Within PET-MAD-S 1.6 (machine-learned potential), PdAl4Si(110) surface in I4_1/amd, tetragonal (10.5 Å film) is found to have a surface formation energy of 1.19 J/m2.

Within DFT (PBEsol), the (11-20) surface of Ti3WAl2C2 in P3m1 (6.0 Å film) is found to have a surface formation energy of 2.80 J/m2.

Fe3Co4Ge2(0001) surface in P-3m1, trigonal (22.1 Å film) was studied in PET-OMat-S (machine-learned potential), where its surface formation energy equals 2.17 J/m2.

Within EAM (force field), PdAg5(100) surface in Cmmm, orthorhombic (4.0 Å film) is found to have a surface formation energy of 1.08 J/m2.

NaBeP(100) surface in P4/nmm, tetragonal (7.5 Å film) was studied in DFT (PBEsol), where its surface formation energy equals 0.65 J/m2.

CoV(110) surface in Pm-3m, cubic (10.1 Å film) was studied in DFT (PBEsol), where its surface formation energy equals 2.42 J/m2.

HfZr2NbN4(11-20) surface in R-3m, rhombohedral (6.4 Å film) was studied in DFT (PBEsol), where its surface formation energy equals 2.83 J/m2.

FeB-type HfSi(001) surface in Pnma, orthorhombic (7.8 Å film) was studied in DFT (PBEsol), where its surface formation energy equals 2.58 J/m2.